Calculated properties

Formula & Symmetry & System & Functional & Remark & Result \\
\hline
monoclinic La3PSeS & C2 & - & r2SCAN+D4 & - & density of states within about 0.4 eV of the Fermi level 0.453 states/eV per atom; energy of mixing from La3PSe2 and La3PS2 in the Immm structure 4.974 meV/atom \\
orthorhombic Ni2Ta4S7O5 & Amm2 & - & HSE12 & doubtful: the cell and its end members may not have kept one structure & energy of mixing from NiTa2O6 and NiTa2S6 in the P42/mnm structure 81.17 meV/atom \\
orthorhombic BaZnOSe & Cmcm & - & AM05 & - & computed smallest direct gap 1.817 eV \\
trigonal In5GaAs3Sb3 & P3m1 & - & DFT-PBEsol & without LO-TO splitting & top optical phonon 236 cm⁻¹ \\
tetragonal NbRuRhAl & P4mm & - & DFT-PBEsol & - & energy of formation -0.62 eV per atom \\
Sc3GeC & Pm-3m & - & TPSS & - & volume 17.4 Å³ per atom \\
tetragonal PbTiO3 & P4mm & +1% uniaxial strain along [100] & DFT (r2SCAN) & - & energy relative to the unstrained cell 0.517 meV/atom; uniaxial stress, positive in tension 1.258 GPa \\
orthorhombic Ga2AlSb3 & Pmm2 & - & DFT-PBEsol & - & lowest optical phonon at the zone centre (negative if imaginary) 41.78 cm⁻¹; mean lattice thermal conductivity at 300 K 28.53 W/(m K); mean lattice thermal conductivity at 300 K with a single isotope of each element 29.10 W/(m K) \\